Calculated properties

HSE06 gives Sr2Pb (P63/mmc) a theoretical band-gap energy of 0.00 eV.

rev-vdW-DF2 predicts that BF₄NO₃S (P1̄, No. 2) has a magnetic moment of 0.00 μ_B/atom.